Calculated properties

formula & symmetry & system & method & Seebeck coefficient S at T = 900 K and doping concentration 1e+18 cm⁻³ [μV K⁻¹] & Seebeck coefficient S at T = 900 K and doping concentration 1e+19 cm⁻³ [μV K⁻¹] & Seebeck coefficient S at T = 900 K and doping concentration 1e+20 cm⁻³ [μV K⁻¹] & Seebeck coefficient S at T = 900 K and doping concentration 1e+21 cm⁻³ [μV K⁻¹] \\
\hline
CaHBr (calcium hydride bromide) & P4/nmm & p-type transport & HSE06+SOC & 781 & 583 & 389 & 216 \\
Na5CuO2S & P4/mmm & p-type transport & HSE06+SOC & 823 & 625 & 427 & 234 \\
Sr2Bi2O5 & Pnma & CB electrons & HSE06+SOC & -717 & -518 & -321 & -131 \\
MgSnSb2 & I-42d & holes & HSE06+SOC & 539 & 389 & 206 & 79 \\
Sr3Al2MoO9 & P-3m1 & CB electrons & HSE06+SOC & -820 & -622 & -423 & -227 \\
CdSe2O5 & C2/c & CB electrons & HSE06+SOC & -713 & -515 & -318 & -134 \\
Mg2WO5 & Cmcm & CB electrons & r2SCAN+SOC & -717 & -519 & -324 & -152 \\
TaO2 (tantalum(IV) oxide) & I41/a & CB electrons & HSE06+SOC & -615 & -487 & -296 & -133 \\